compound; system; functional; shortest Co-Ir distance [Å]; Bader charge of the Co solute [e]; expansion normal to the boundary, relative to the clean one [Å]; magnetic moment of the Co solute [μB]
Co at the Σ11 (113)[1-10] symmetric tilt grain boundary in fcc Ir; substituting for Ir, 2.72 solute atoms per nm²; r²SCAN; 2.52; 0.59; -0.05; 1.94